Relaxed structures from a DFT study of these cases:
- interstitial C in Ru2Al3 (I4/mmm)
- a neutral Al vacancy in Ru2Al3 (I4/mmm); the lowest of the inequivalent Al sites
- C trapped at a vacancy of Al in Ru2Al3 (I4/mmm); the lowest of the inequivalent Al sites
- a neutral Ru vacancy in Ru2Al3 (I4/mmm)
- C trapped at a vacancy of Ru in Ru2Al3 (I4/mmm)
- C migration by the interstitial mechanism in Ru2Al3 (I4/mmm)

They can include metastable forms, forms that only their symmetry keeps from distorting, and reference structures, such as a clean host or a free molecule. Many lattices were held, and may come from another functional. Learned potentials proposed many of the starting structures, and made any amorphous part.

A supercell (75 Al, 1 C and 50 Ru atoms), relaxed in r2SCAN:
126
Lattice="7.6993 -7.6993 -7.1388 7.6993 7.6993 7.1388 -7.6993 -7.6993 7.1388" pbc="T T T"
Ru 6.146 -6.156 -5.624
Ru 9.24 -6.148 -5.627
Al 7.687 -7.677 -4.375
Al 3.089 -9.249 -2.762
Al 3.092 -6.182 -2.766
Al 6.14 -6.133 -2.786
Al 9.239 -6.134 -2.793
Al 3.069 -3.08 -2.763
Al 6.147 -3.08 -2.774
Al 9.24 -3.079 -2.78
Ru 4.633 -7.703 -1.517
Ru 7.679 -7.662 -1.543
Ru 4.611 -4.615 -1.514
Ru 7.693 -4.61 -1.523
Al -0.001 -15.389 -0.001
Al 3.087 -9.24 -0.001
Al 6.156 -9.203 -0.003
Al 3.081 -6.169 -0.001
Al 6.152 -6.142 -0.001
Al 9.239 -6.092 -0.001
Al 0.015 -3.08 0
Al 3.064 -3.08 -0.001
Al 6.158 -3.08 -0.001
Al 9.239 -3.079 -0.001
Al 9.239 -0.067 -0.001
Al 6.151 -0.018 -0.001
Al 12.326 -0.017 -0.001
Ru -1.577 -10.779 1.51
Ru 1.542 -10.779 1.506
Ru -1.554 -7.703 1.515
Ru 1.54 -7.711 1.512
Ru 4.634 -7.703 1.514
Ru 7.679 -7.665 1.542
Ru -1.531 -4.615 1.512
Ru 1.539 -4.631 1.523
Ru 4.61 -4.615 1.512
Ru 7.692 -4.611 1.522
Ru 10.785 -4.61 1.522
Ru -1.531 -1.544 1.512
Ru 1.539 -1.528 1.522
Ru 4.61 -1.544 1.512
Ru 7.692 -1.549 1.522
Ru 10.785 -1.549 1.522
Ru 4.633 1.543 1.515
Ru 7.679 1.506 1.542
Ru 10.799 1.504 1.542
Al -0.009 -12.308 2.76
Al -0.01 -9.25 2.76
Al 3.091 -9.25 2.759
Al -0.013 -6.182 2.764
Al 3.092 -6.181 2.764
Al 6.139 -6.134 2.784
Al 9.239 -6.135 2.791
Al 0.01 -3.08 2.762
Al 3.067 -3.08 2.759
Al 6.146 -3.08 2.772
Al 9.238 -3.08 2.778
Al 3.092 0.022 2.765
Al 6.139 -0.026 2.784
Al 9.239 -0.025 2.791
Al 12.338 -0.026 2.784
Al 9.239 3.029 2.811
Al 1.54 -7.724 4.346
Al 1.537 -4.67 4.328
Al 1.538 -1.49 4.328
Al -4.607 -7.677 4.373
Al -1.56 -7.726 4.353
Al 4.64 -7.725 4.353
Al 7.687 -7.677 4.373
Al -4.61 -4.609 4.377
Al -1.522 -4.616 4.362
Al 4.6 -4.614 4.363
Al 7.688 -4.609 4.378
Al 7.688 -1.55 4.378
Al -1.522 -1.544 4.362
Al 4.6 -1.546 4.363
Al 7.686 1.518 4.373
Al 4.64 1.566 4.353
Al 4.633 4.62 4.365
Al 7.712 4.619 4.378
Ru -3.089 -9.243 5.625
Ru -0.006 -9.248 5.616
Ru 3.087 -9.248 5.616
Ru -3.067 -6.156 5.622
Ru -0.021 -6.196 5.595
Ru 3.1 -6.194 5.595
Ru 6.146 -6.156 5.623
Ru 9.239 -6.148 5.625
Ru -3.043 -3.08 5.627
Ru 6.118 -3.08 5.628
Ru 9.237 -3.08 5.63
Ru 3.1 0.035 5.595
Ru 6.145 -0.004 5.622
Ru 9.239 -0.011 5.625
Ru 3.087 3.088 5.615
Ru 6.169 3.084 5.625
Ru 9.24 3.068 5.615
Ru 0.058 -3.08 5.674
Ru 3.009 -3.08 5.69
Al -4.619 -7.69 7.138
Al 1.54 -5.037 7.138
Al -1.544 -4.655 7.136
Al 4.623 -4.655 7.14
Al -4.612 -4.618 7.137
Al 7.692 -4.618 7.138
C 1.54 -3.08 7.138
Al 4.623 -1.505 7.14
Al 7.692 -1.541 7.138
Al 1.54 -1.121 7.138
Al 7.698 1.53 7.138
Al 4.627 1.557 7.138
Al 4.62 4.62 7.138
Ru -3.038 -3.08 8.648
Ru 0.07 -3.08 8.586
Ru 3.021 -3.08 8.601
Ru 3.1 0.036 8.68
Al -4.608 -4.609 9.898
Al -1.521 -4.614 9.914
Al 4.601 -4.615 9.914
Al -1.52 -1.545 9.913
Al 1.541 -1.49 9.949
Al 4.601 -1.545 9.914
Al 4.639 1.566 9.923
Al 4.632 4.62 9.911
Ru -1.53 -1.544 12.763
Ru 1.54 -1.528 12.754

A supercell (74 Al, 1 C and 50 Ru atoms), relaxed in r2SCAN:
125
Lattice="7.6993 -7.6993 -7.1388 7.6993 7.6993 7.1388 -7.6993 -7.6993 7.1388" pbc="T T T"
Ru 6.162 -9.234 -5.622
Ru 9.235 -6.161 -5.621
Ru 6.141 -6.141 -5.609
Al 7.676 -7.675 -4.357
Al 3.08 -9.23 -2.766
Al 6.15 -9.233 -2.768
Al 3.08 -6.195 -2.803
Al 6.123 -6.122 -2.792
Al 9.234 -6.149 -2.768
Al 6.196 -3.079 -2.803
Al 9.231 -3.079 -2.766
C 3.08 -3.08 -1.843
Ru 4.514 -4.513 -1.567
Ru 4.616 -10.779 -1.51
Ru 4.619 -7.667 -1.513
Ru 7.68 -7.68 -1.523
Ru 7.668 -4.618 -1.513
Ru 10.78 -4.615 -1.51
Al 3.08 -9.229 0.003
Al 0.002 -6.158 0.007
Al 3.08 -6.173 0.014
Al 6.159 -6.158 0.007
Al -0.012 -3.08 0.014
Al 6.173 -3.079 0.014
Al 9.23 -3.079 0.003
Al 0.002 -0.001 0.007
Al 3.081 0.013 0.014
Al 6.158 -0.002 0.007
Al 3.081 -3.08 0.254
Ru -1.557 -10.779 1.523
Ru 1.538 -10.779 1.515
Ru -1.558 -7.718 1.53
Ru 1.536 -7.697 1.518
Ru 4.625 -7.697 1.517
Ru -1.537 -4.624 1.517
Ru 1.527 -4.633 1.531
Ru 4.633 -4.632 1.531
Ru 7.698 -4.624 1.517
Ru 1.528 -1.527 1.531
Ru 4.633 -1.527 1.531
Ru 7.698 -1.535 1.517
Ru 10.78 -1.537 1.514
Ru 4.625 1.538 1.517
Ru 7.718 1.558 1.529
Ru 10.779 1.558 1.523
Al 0.003 -12.322 2.762
Al 0.003 -9.235 2.762
Al 3.081 -9.241 2.773
Al 6.158 -9.235 2.762
Al -0.024 -6.183 2.782
Al 3.08 -6.172 2.782
Al 6.184 -6.183 2.782
Al 9.236 -6.157 2.762
Al -0.012 -3.079 2.782
Al 6.173 -3.08 2.782
Al 9.242 -3.079 2.773
Al 3.08 0.013 2.782
Al 6.184 0.024 2.782
Al 9.236 -0.003 2.762
Al 12.323 -0.003 2.762
Al 3.08 -3.08 2.851
Al -4.619 -7.663 4.335
Al -1.577 -7.737 4.347
Al 7.737 1.577 4.347
Al 7.664 4.62 4.336
Al 1.535 -7.709 4.37
Al 4.626 -7.709 4.37
Al -4.619 -4.628 4.373
Al -1.55 -4.625 4.37
Al 1.519 -4.641 4.356
Al 4.641 -4.641 4.356
Al 7.71 -4.625 4.37
Al 1.519 -1.519 4.356
Al 4.641 -1.519 4.356
Al 7.71 -1.534 4.371
Al 4.626 1.55 4.37
Al 4.63 4.62 4.373
Ru -3.186 -9.346 5.571
Ru -0.032 -9.24 5.625
Ru 3.081 -9.243 5.629
Ru -3.08 -6.192 5.625
Ru -0.019 -6.179 5.615
Ru 3.08 -6.167 5.616
Ru 6.18 -6.179 5.616
Ru -0.007 -3.079 5.616
Ru 3.08 -3.08 5.554
Ru 6.168 -3.08 5.616
Ru 9.244 -3.08 5.629
Ru 3.08 0.008 5.615
Ru 6.179 0.02 5.616
Ru 9.241 0.032 5.626
Ru 6.193 3.081 5.625
Ru 9.347 3.186 5.572
Al 1.536 -7.694 7.14
Al 4.625 -7.694 7.14
Al 1.508 -4.652 7.109
Al 4.652 -4.652 7.109
Al -4.619 -4.629 7.142
Al -1.534 -4.624 7.14
Al 7.695 -4.624 7.14
Al -1.534 -1.535 7.14
Al 1.508 -1.507 7.109
Al 4.652 -1.508 7.109
Al 7.695 -1.536 7.14
Al 1.536 1.535 7.14
Al 4.625 1.535 7.14
Al 4.63 4.62 7.142
Ru 3.08 -3.08 8.441
Ru -3.077 -3.079 8.653
Ru 0.019 -3.08 8.662
Ru 0.02 -0.018 8.669
Ru 3.08 -0.018 8.662
Ru 3.08 3.078 8.653
Al -4.619 -4.618 9.912
Al -1.542 -4.623 9.901
Al 1.622 -4.538 9.908
Al 4.538 -4.538 9.909
Al 1.622 -1.621 9.908
Al 4.539 -1.621 9.908
Al 4.624 1.542 9.901
Al 4.618 4.62 9.911
Al 0.038 -0.037 11.486
Ru 1.647 -1.646 12.71
Ru -1.506 -1.541 12.764
Ru 1.542 1.507 12.764

A supercell (75 Al, 1 C and 49 Ru atoms), relaxed in r2SCAN:
125
Lattice="7.6993 -7.6993 -7.1388 7.6993 7.6993 7.1388 -7.6993 -7.6993 7.1388" pbc="T T T"
Ru 9.211 -6.153 -5.628
Al 7.682 -7.64 -4.443
C 6.159 -7.646 -3.168
Al 3.099 -9.242 -2.787
Al 3.1 -6.132 -2.771
Al 9.219 -6.132 -2.771
Al 3.072 -3.068 -2.776
Al 6.16 -3.069 -2.766
Al 9.247 -3.068 -2.776
Al 6.16 -5.842 -2.63
Ru 4.685 -7.697 -1.541
Ru 7.634 -7.697 -1.541
Ru 10.77 -4.621 -1.52
Ru 4.585 -4.57 -1.442
Ru 7.734 -4.57 -1.442
Al 0.039 -12.276 -0.035
Al 3.067 -12.32 0.003
Al 0.023 -9.231 -0.014
Al 3.088 -9.234 -0.003
Al 0.013 -6.169 -0.011
Al 3.085 -6.174 0.003
Al 3.051 -3.048 0.022
Al 6.16 -3.045 0.029
Al 9.268 -3.048 0.022
Al 3.073 -0.019 0.002
Al 6.16 -0.01 0.003
Al 9.246 -0.019 0.002
Al 12.293 -0.039 -0.03
Al 6.16 -6.129 0.052
Ru -1.54 -10.782 1.492
Ru 1.542 -10.775 1.502
Ru -1.54 -7.705 1.51
Ru 1.541 -7.703 1.512
Ru 4.621 -7.7 1.489
Ru -1.54 -4.647 1.5
Ru 1.548 -4.634 1.505
Ru 4.617 -4.609 1.533
Ru 7.702 -4.609 1.533
Ru -1.54 -1.573 1.472
Ru 1.512 -1.526 1.532
Ru 4.612 -1.53 1.53
Ru 7.708 -1.53 1.53
Ru 10.808 -1.527 1.532
Ru 4.614 1.534 1.517
Ru 7.705 1.534 1.518
Ru 10.807 1.546 1.51
Al 0.011 -12.289 2.708
Al 0.029 -3.134 2.737
Al 12.336 0.059 2.696
Al 3.078 -12.316 2.774
Al 0.003 -9.238 2.771
Al 3.088 -9.238 2.766
Al 6.16 -9.237 2.771
Al 0.005 -6.171 2.766
Al 3.093 -6.172 2.768
Al 6.16 -6.167 2.774
Al 3.069 -3.076 2.78
Al 6.16 -3.073 2.785
Al 9.25 -3.076 2.78
Al 3.067 0.008 2.784
Al 6.16 0.003 2.781
Al 9.252 0.008 2.784
Al -4.627 -7.699 4.367
Al -1.539 -7.7 4.37
Al 1.548 -7.699 4.367
Al 4.618 -7.712 4.364
Al -1.54 -4.652 4.373
Al -4.635 -4.648 4.367
Al 1.556 -4.648 4.367
Al 4.608 -4.61 4.361
Al 7.711 -4.61 4.361
Al -1.539 -1.814 4.375
Al 1.521 -1.543 4.352
Al 4.614 -1.541 4.364
Al 7.705 -1.541 4.364
Al 4.613 1.54 4.366
Al 7.707 1.54 4.366
Al 4.619 4.616 4.359
Al 7.7 4.616 4.359
Ru -3.083 -9.237 5.622
Ru 0.004 -9.237 5.622
Ru 3.078 -9.245 5.619
Ru -3.086 -6.168 5.634
Ru 0.007 -6.168 5.634
Ru 3.096 -6.166 5.645
Ru 6.16 -6.158 5.643
Ru 9.224 -6.166 5.645
Ru -3.099 -3.11 5.644
Ru 0.02 -3.111 5.644
Ru 3.062 -3.071 5.61
Ru 6.16 -3.086 5.64
Ru 9.257 -3.071 5.61
Ru 3.05 0.002 5.608
Ru 6.16 -0.002 5.62
Ru 9.27 0.002 5.608
Ru 6.16 3.071 5.62
Ru 9.249 3.078 5.618
Al -1.54 -4.63 7.149
Al 1.553 -4.621 7.142
Al 4.581 -4.577 7.104
Al 1.532 -1.535 7.136
Al 4.597 -1.532 7.125
Al 1.535 1.525 7.142
Al 4.607 1.531 7.127
Al 4.612 4.606 7.121
Al 7.708 4.606 7.121
Al 7.726 7.66 7.108
Al -1.539 -1.578 7.159
Ru 3.079 -3.075 8.641
Ru -0.001 -0.001 8.627
Ru 3.072 3.065 8.644
Ru -3.082 -3.093 8.654
Ru 0.003 -3.093 8.654
Ru 3.079 -0.003 8.65
Al 4.609 -4.59 9.847
Al -1.54 -4.627 9.915
Al 1.542 -4.617 9.913
Al 1.532 -1.539 9.905
Al 4.617 -1.539 9.91
Al 1.527 1.528 9.907
Al 4.615 1.529 9.905
Al 4.591 4.565 9.876
Al 0.002 -0.013 11.502
Ru -1.54 -1.543 12.766
Ru 1.542 -1.546 12.758

A supercell (75 Al, 1 C and 49 Ru atoms), relaxed in r2SCAN:
125
Lattice="7.6993 -7.6993 -7.1388 7.6993 7.6993 7.1388 -7.6993 -7.6993 7.1388" pbc="T T T"
Ru 9.227 -6.159 -5.654
Al 7.608 -7.621 -4.439
Al 3.103 -9.222 -2.784
Al 6.169 -9.228 -2.775
Al 3.134 -6.159 -2.751
Al 9.19 -6.159 -2.782
Al 3.103 -3.096 -2.785
Al 6.169 -3.091 -2.775
Al 9.192 -3.135 -2.803
Al 6.152 -6.159 -2.628
Ru 4.622 -7.709 -1.469
Ru 7.692 -7.698 -1.465
Ru 4.622 -4.609 -1.469
Ru 7.692 -4.62 -1.465
Al 0.005 -12.254 -0.005
Al 3.076 -12.296 -0.005
Al 3.071 -9.257 0.006
Al 0.025 -9.218 -0.006
Al 0.012 -6.159 -0.003
Al 3.085 -6.159 0.018
Al 6.147 -6.159 0.048
Al 0.025 -3.1 -0.006
Al 3.071 -3.061 0.006
Al 6.158 -3.062 0.012
Al 9.242 -3.086 0.007
Al 12.335 -0.42 -0.003
Al 0.004 -0.064 -0.005
Al 9.224 -0.053 -0.02
Al 3.076 -0.023 -0.005
Al 6.168 -0.012 -0.005
Ru 1.512 -10.802 1.524
Ru -1.517 -10.709 1.539
Ru -1.537 -7.682 1.514
Ru 1.542 -7.699 1.514
Ru 4.614 -7.713 1.548
Ru 7.695 -7.7 1.533
Ru -1.537 -4.636 1.514
Ru 1.542 -4.619 1.514
Ru 4.613 -4.605 1.548
Ru 7.695 -4.618 1.533
Ru 10.77 -4.623 1.527
Ru -1.517 -1.609 1.539
Ru 1.512 -1.517 1.524
Ru 4.621 -1.526 1.518
Ru 7.716 -1.534 1.521
Ru 4.635 1.54 1.498
Ru 7.747 1.54 1.503
Ru 10.778 -1.544 1.552
Al -0.092 -12.397 2.7
Al 12.4 0.032 2.725
Al 3.054 -9.277 2.77
Al 0.011 -9.209 2.791
Al 0.007 -6.159 2.772
Al 3.075 -6.159 2.777
Al 6.149 -6.159 2.757
Al 9.226 -6.159 2.779
Al 0.011 -3.109 2.791
Al 6.173 -3.057 2.776
Al 9.235 -3.088 2.795
Al 3.054 -3.041 2.77
Al 3.074 0.021 2.766
Al 6.173 0.014 2.758
Al 9.259 0.018 2.777
Al 4.602 -7.757 4.326
Al 4.602 -4.561 4.326
Al 1.493 -1.484 4.336
Al 4.618 -1.509 4.346
Al 4.618 4.59 4.346
Al -4.632 -7.685 4.38
Al -1.535 -7.687 4.381
Al 1.544 -7.712 4.357
Al 7.688 -7.695 4.365
Al -4.632 -4.633 4.38
Al -1.535 -4.631 4.381
Al 1.544 -4.606 4.357
Al 7.688 -4.623 4.365
Al 7.72 -1.51 4.352
Al 4.625 1.54 4.363
Al 7.713 1.54 4.368
Al 7.721 4.591 4.352
Ru 3.055 -9.286 5.591
Ru -3.078 -9.238 5.616
Ru 0.004 -9.248 5.615
Ru -3.085 -6.159 5.64
Ru 0.029 -6.159 5.627
Ru 3.093 -6.159 5.619
Ru 9.186 -6.159 5.649
Ru -3.079 -3.081 5.616
Ru 0.004 -3.07 5.615
Ru 6.18 -3.053 5.597
Ru 9.236 -3.071 5.61
Ru 3.055 -3.032 5.591
Ru 3.065 0.016 5.607
Ru 6.169 0.006 5.621
Ru 9.26 0.01 5.614
Ru 3.065 3.064 5.607
Ru 6.169 3.075 5.621
Ru 9.26 3.07 5.615
Ru 6.027 -6.159 5.803
C 4.554 -6.159 7.1
Al -1.531 -4.607 7.134
Al 1.525 -4.566 7.119
Al 4.636 -4.198 7.136
Al 1.543 -1.533 7.146
Al 4.602 -1.467 7.135
Al 1.546 1.54 7.147
Al 4.607 1.54 7.135
Al 4.602 4.548 7.135
Al -1.541 -1.557 7.151
Ru 3.186 -6.159 8.5
Ru -3.079 -3.092 8.658
Ru 0.016 -3.084 8.66
Ru 3.079 -3.075 8.691
Ru 3.071 0.004 8.665
Al 4.701 -4.65 9.864
Al -4.626 -4.64 9.904
Al -1.526 -4.633 9.897
Al 1.56 -4.637 9.916
Al -1.526 -1.561 9.915
Al 1.536 -1.531 9.934
Al 4.621 -1.51 9.938
Al 4.618 1.54 9.915
Al 4.621 4.59 9.938
Ru -1.519 -1.565 12.735
Ru 1.537 -1.548 12.748

A supercell (75 Al, 1 C and 49 Ru atoms), relaxed in r2SCAN:
125
Lattice="7.6993 -7.6993 -7.1388 7.6993 7.6993 7.1388 -7.6993 -7.6993 7.1388" pbc="T T T"
Ru 6.16 -9.14 -5.61
Ru 9.14 -6.159 -5.61
Al 3.091 -9.228 -2.774
Al 3.044 -6.159 -2.791
Al 3.091 -3.09 -2.775
Al 9.229 -3.09 -2.774
Al 6.16 -3.044 -2.79
C 6.159 -6.16 -1.865
Ru 4.724 -7.595 -1.576
Ru 7.595 -7.594 -1.577
Ru 4.724 -4.724 -1.577
Ru 7.595 -4.723 -1.577
Ru 4.623 -10.746 -1.516
Ru 10.747 -4.622 -1.516
Al 0.111 -12.208 -0.077
Al 0.111 -0.11 -0.077
Al 12.209 -0.11 -0.077
Al 3.081 -12.304 -0.008
Al 0.014 -9.238 -0.008
Al 3.085 -9.234 0.007
Al 0.015 -6.159 -0.003
Al 3.063 -6.159 0.016
Al 0.015 -3.08 -0.008
Al 3.084 -3.084 0.007
Al 6.16 -3.062 0.016
Al 9.235 -3.084 0.007
Al 12.306 -3.08 -0.008
Al 3.081 -0.014 -0.008
Al 6.16 -0.014 -0.003
Al 9.238 -0.014 -0.008
Al 6.16 -6.159 0.23
Ru -1.539 -10.878 1.529
Ru 1.526 -10.792 1.519
Ru 4.614 -10.78 1.518
Ru -1.539 -7.714 1.5
Ru 1.539 -7.705 1.518
Ru 4.613 -7.706 1.527
Ru -1.539 -4.604 1.5
Ru 1.539 -4.613 1.518
Ru 4.613 -4.612 1.526
Ru 7.707 -4.612 1.527
Ru 10.781 -4.613 1.518
Ru 1.526 -1.525 1.519
Ru 4.614 -1.538 1.518
Ru 7.706 -1.538 1.518
Ru 10.793 -1.526 1.519
Ru 4.605 1.54 1.5
Ru 7.714 1.54 1.5
Ru 10.878 1.54 1.529
Al 0.013 -12.306 2.835
Al 3.075 -12.321 2.758
Al 3.067 -9.252 2.782
Al -0.003 -9.244 2.758
Al -0.009 -6.159 2.764
Al 3.068 -6.159 2.779
Al 6.16 -6.159 2.811
Al -0.003 -3.074 2.758
Al 3.067 -3.066 2.782
Al 6.16 -3.068 2.779
Al 9.253 -3.066 2.782
Al 12.323 -3.074 2.758
Al 0.013 -0.012 2.835
Al 3.075 0.004 2.758
Al 6.16 0.01 2.764
Al 9.245 0.003 2.758
Al 12.306 -0.013 2.835
Al -1.539 -1.575 4.349
Al 1.577 1.541 4.348
Al -4.602 -7.7 4.361
Al -1.539 -7.71 4.368
Al 1.524 -7.7 4.361
Al 4.615 -7.704 4.367
Al -4.602 -4.618 4.361
Al -1.539 -4.608 4.368
Al 1.524 -4.617 4.361
Al 4.615 -4.614 4.367
Al 7.705 -4.614 4.367
Al 1.529 -1.528 4.364
Al 4.619 -1.523 4.361
Al 7.701 -1.523 4.361
Al 4.609 1.54 4.368
Al 7.71 1.54 4.368
Al 4.619 4.603 4.361
Al 7.701 4.603 4.361
Ru -3.076 -9.271 5.622
Ru -0.003 -9.271 5.622
Ru 3.057 -9.262 5.597
Ru -3.073 -6.159 5.626
Ru -0.006 -6.159 5.626
Ru 3.072 -6.159 5.629
Ru 3.057 -3.056 5.597
Ru 6.16 -3.072 5.63
Ru 9.263 -3.056 5.598
Ru -0.003 -3.047 5.622
Ru 3.048 0.004 5.622
Ru 6.16 0.007 5.627
Ru 9.272 0.004 5.623
Ru 6.16 3.074 5.626
Ru 9.272 3.077 5.622
Ru 6.16 -6.159 5.738
Al -1.539 -4.605 7.136
Al 1.539 -4.605 7.131
Al 4.509 -4.509 7.062
Al 1.536 -1.535 7.146
Al 4.606 -1.538 7.131
Al 4.606 1.54 7.136
Al -1.539 -1.557 7.154
Al 1.558 1.54 7.154
Al 6.16 -6.159 8.365
Ru 0.007 -3.081 8.657
Ru 3.094 -3.094 8.658
Ru 0.008 -0.007 8.665
Ru 3.082 -0.006 8.656
Al -1.539 -4.629 9.903
Al 1.546 -4.623 9.896
Al -1.539 -1.551 9.918
Al 1.553 -1.553 9.92
Al 4.623 -1.545 9.897
Al 1.552 1.54 9.918
Al 4.629 1.54 9.903
Al 4.607 -4.607 9.974
Al 0.006 -0.004 11.505
Ru 1.564 -1.563 12.736
Ru -1.539 -1.547 12.768
Ru 1.548 1.54 12.768
